Computed values

Pt2NiIn in I4/mmm by r2SCAN → number of 5d electrons per platinum atom in filled states 9.1, Pt 5d-band center vs. EF (occupied states) -3.43 eV, number of 3d electrons per nickel atom in filled states 8.8, Ni 3d-band center vs. EF (occupied states) -1.81 eV, number of 5s electrons per indium atom in filled states 1.2, In 5s-band center vs. EF (occupied states) -6.91 eV
CrV5(PO4)6 in P1 by r²SCAN+U → number of 2p electrons per oxygen atom in filled states 5.0, occupied O 2p band centre relative to the VBM -4.75 eV
Ba4LaRu3O12 in Cm by r2SCAN → number of 4d electrons per ruthenium atom in filled states 5.8, occupied Ru 4d band centre relative to the VBM -4.30 eV, number of 2p electrons per oxygen atom in filled states 4.9, occupied O 2p band centre relative to the VBM -3.61 eV
Cr2Ru5 in C2/c by r2SCAN → number of 3d electrons per chromium atom in filled states 4.9, Cr 3d-band center vs. EF (occupied states) -2.06 eV, number of 4d electrons per ruthenium atom in filled states 7.2, Ru 4d-band center vs. EF (occupied states) -2.99 eV
ZrPd4Sb in Cmmm by r2SCAN → number of 5p electrons per antimony atom in filled states 3.4, Sb 5p-band center vs. EF (occupied states) -4.38 eV
Li8TaNb7O24 in R3 by r2SCAN → number of 5d electrons per tantalum atom in filled states 2.3, occupied Ta 5d band centre relative to the VBM -3.26 eV, number of 4d electrons per niobium atom in filled states 2.5, occupied Nb 4d band centre relative to the VBM -3.28 eV, number of 2p electrons per oxygen atom in filled states 4.9, occupied O 2p band centre relative to the VBM -1.85 eV
C2H2N4O2 in P21/c by r²SCAN+rVV10 → number of 2p electrons per carbon atom in filled states 2.2, occupied C 2p band centre relative to the VBM -4.50 eV, number of 1s electrons per hydrogen atom in filled states 0.6, occupied H 1s band centre relative to the VBM -6.70 eV, number of 2p electrons per oxygen atom in filled states 4.4, occupied O 2p band centre relative to the VBM -2.78 eV
SrCoGe2 in Cmcm by r2SCAN → number of 3d electrons per cobalt atom in filled states 8.1, Co 3d-band center vs. EF (occupied states) -1.53 eV, number of 4s electrons per germanium atom in filled states 1.5, Ge 4s-band center vs. EF (occupied states) -8.60 eV, number of 4p electrons per germanium atom in filled states 3.1, Ge 4p-band center vs. EF (occupied states) -3.14 eV
Ta6InSb in Pm-3 by r2SCAN → number of 5s electrons per antimony atom in filled states 1.4, Sb 5s-band center vs. EF (occupied states) -10.88 eV, number of 5p electrons per antimony atom in filled states 3.4, Sb 5p-band center vs. EF (occupied states) -4.50 eV
Tb2MnGa6 in Fm-3m by r2SCAN → number of 4p electrons per gallium atom in filled states 2.1, Ga 4p-band center vs. EF (occupied states) -3.34 eV
Ti5Mn7 in P-3m1 by r2SCAN → number of 3d electrons per titanium atom in filled states 2.9, Ti 3d-band center vs. EF (occupied states) -1.60 eV, number of 3d electrons per manganese atom in filled states 5.8, Mn 3d-band center vs. EF (occupied states) -2.39 eV
CPO2NF2 in I-4 by r²SCAN+rVV10 → number of 2p electrons per nitrogen atom in filled states 4.1, occupied N 2p band centre relative to the VBM -3.54 eV, number of 2p electrons per fluorine atom in filled states 5.5, occupied F 2p band centre relative to the VBM -4.93 eV
Ru5PdAl6 in Immm by r2SCAN → number of 4d electrons per ruthenium atom in filled states 7.7, Ru 4d-band center vs. EF (occupied states) -2.05 eV, number of 4d electrons per palladium atom in filled states 9.3, Pd 4d-band center vs. EF (occupied states) -3.84 eV, number of 3p electrons per aluminum atom in filled states 2.0, Al 3p-band center vs. EF (occupied states) -3.74 eV
SrCa5P4 in C2/m by r²SCAN+rVV10 → number of 3p electrons per phosphorus atom in filled states 5.0, occupied P 3p band centre relative to the VBM -1.91 eV
YPd2Ga3 in P6/mmm by r2SCAN → number of 4d electrons per yttrium atom in filled states 1.9, Y 4d-band center vs. EF (occupied states) -2.37 eV, number of 4d electrons per palladium atom in filled states 9.3, Pd 4d-band center vs. EF (occupied states) -3.63 eV, number of 4s electrons per gallium atom in filled states 1.0, Ga 4s-band center vs. EF (occupied states) -7.23 eV
Ni3VTe2Se2 in Cmm2 by r2SCAN → number of 5p electrons per tellurium atom in filled states 4.3, Te 5p-band center vs. EF (occupied states) -3.40 eV, number of 4p electrons per selenium atom in filled states 4.5, Se 4p-band center vs. EF (occupied states) -4.04 eV
Rb4AuBrCl2 in I4/mmm by r²SCAN+rVV10 → number of 3p electrons per chlorine atom in filled states 5.8, occupied Cl 3p band centre relative to the VBM -1.63 eV
GdURu2 in P4/mmm by r2SCAN → number of 5f electrons per uranium atom in filled states 2.9, U 5f-band center vs. EF (occupied states) -1.31 eV, number of 4d electrons per ruthenium atom in filled states 7.2, Ru 4d-band center vs. EF (occupied states) -2.48 eV
AgAsF6 in R-3 by r2SCAN → number of 4d electrons per silver atom in filled states 10, occupied Ag 4d band centre relative to the VBM -0.41 eV, number of 4s electrons per arsenic atom in filled states 0.6, occupied As 4s band centre relative to the VBM -10.91 eV, number of 4p electrons per arsenic atom in filled states 0.9, occupied As 4p band centre relative to the VBM -7.15 eV
EuMgGe in Pnma by r2SCAN → number of 5d electrons per europium atom in filled states 1.7, Eu 5d-band center vs. EF (occupied states) -2.71 eV, number of 4f electrons per europium atom in filled states 6.9, Eu 4f-band center vs. EF (occupied states) -0.30 eV, number of 4s electrons per germanium atom in filled states 1.4, Ge 4s-band center vs. EF (occupied states) -8.33 eV
SrLaRh5As2 in P4/mmm by r2SCAN → number of 4s electrons per arsenic atom in filled states 1.6, As 4s-band center vs. EF (occupied states) -12.10 eV, number of 4p electrons per arsenic atom in filled states 3.6, As 4p-band center vs. EF (occupied states) -4.38 eV
ZrNbAl6 in P4/mmm by r2SCAN → number of 4d electrons per zirconium atom in filled states 3.5, Zr 4d-band center vs. EF (occupied states) -1.93 eV, number of 4d electrons per niobium atom in filled states 4.7, Nb 4d-band center vs. EF (occupied states) -2.15 eV, number of 3p electrons per aluminum atom in filled states 2.1, Al 3p-band center vs. EF (occupied states) -3.48 eV
AgPd2Te6 in C2/m by r²SCAN+rVV10 → number of 4d electrons per silver atom in filled states 9.8, Ag 4d-band center vs. EF (occupied states) -4.66 eV, number of 4d electrons per palladium atom in filled states 9.1, Pd 4d-band center vs. EF (occupied states) -3.76 eV, number of 5s electrons per tellurium atom in filled states 1.9, Te 5s-band center vs. EF (occupied states) -11.55 eV
LaCeBr5 in P21/m by r²SCAN+U → number of 5d electrons per lanthanum atom in filled states 1.7, number of 4f electrons per lanthanum atom in filled states 0.2, occupied La 4f band centre relative to the VBM -3.26 eV, number of 5d electrons per cerium atom in filled states 1.7, number of 4f electrons per cerium atom in filled states 1.2, occupied Ce 4f band centre relative to the VBM -1.41 eV
YHf3 in P63/mmc by r2SCAN → number of 4d electrons per yttrium atom in filled states 2.3, Y 4d-band center vs. EF (occupied states) -1.50 eV, number of 5d electrons per hafnium atom in filled states 3.0, Hf 5d-band center vs. EF (occupied states) -1.35 eV
Sr2Zn3As2O2 in I4/mmm by r2SCAN → number of 3d electrons per zinc atom in filled states 10, occupied Zn 3d band centre relative to the VBM -7.08 eV, number of 4s electrons per arsenic atom in filled states 1.8, occupied As 4s band centre relative to the VBM -10.72 eV, number of 4p electrons per arsenic atom in filled states 4.7, occupied As 4p band centre relative to the VBM -2.57 eV
Tl3La2YSe6 in C2/m by r²SCAN+rVV10 → number of 6s electrons per thallium atom in filled states 1.9, occupied Tl 6s band centre relative to the VBM -4.66 eV, number of 6p electrons per thallium atom in filled states 0.9, number of 5d electrons per lanthanum atom in filled states 1.8, number of 4f electrons per lanthanum atom in filled states 0.2, occupied La 4f band centre relative to the VBM -1.64 eV
Ta6Mo5Sb in Immm by r2SCAN → number of 5p electrons per antimony atom in filled states 3.4, Sb 5p-band center vs. EF (occupied states) -4.85 eV
Sc4C2ON in I-4m2 by r2SCAN → number of 2p electrons per nitrogen atom in filled states 4.2, N 2p-band center vs. EF (occupied states) -2.53 eV
Ba2Pd6SbAs in R-3m by r2SCAN → number of 5p electrons per antimony atom in filled states 3.8, Sb 5p-band center vs. EF (occupied states) -3.48 eV, number of 4s electrons per arsenic atom in filled states 1.5, As 4s-band center vs. EF (occupied states) -12.22 eV, number of 4p electrons per arsenic atom in filled states 3.8, As 4p-band center vs. EF (occupied states) -4.06 eV
BaAgTeSe3 in P21/m by r²SCAN+rVV10 → number of 5p electrons per tellurium atom in filled states 3.5, number of 4p electrons per selenium atom in filled states 4.8, Se 4p-band center vs. EF (occupied states) -2.78 eV
Y3Mg3Pd2Ga in P-62m by r2SCAN → number of 4p electrons per gallium atom in filled states 3.4, Ga 4p-band center vs. EF (occupied states) -2.17 eV